First-principles data

B2 NiGa, -2% (110) biaxial strain / PBE / density of states within about 0.2 eV of the Fermi energy 0.415 states/eV per atom / mean magnitude of the group velocity on the Fermi surface 7.383 10⁵ m/s
HgI (P6₃mc, No. 186) / LDA (remark: doubtful) / density of states within about 0.2 eV of the Fermi energy 0.441 states/eV per atom / mean magnitude of the group velocity on the Fermi surface 3.399 10⁵ m/s